First-principles data

Calculations on AlInS3 (R3m) (+1.5% (0001) biaxial strain) with r²SCAN+D3(BJ) yield a strain component in the direction normal to (0001) of -1.383 %.

With DFT-r2SCAN, we obtain for ordered AlP0.5As0.5 (R3m) (+1.5% (0001) biaxial strain) a strain component in the direction normal to (0001) of -0.718 %.

With DFT-r2SCAN, we obtain for ZnBeS2 (R3m) (-0.8% (0001) biaxial strain) a strain component in the direction normal to (0001) of 0.405 %.

With DFT-r2SCAN, we obtain for ordered Si0.5Ge0.5 (R-3m) (-1.5% (0001) biaxial strain) a strain component in the direction normal to (0001) of 0.569 %.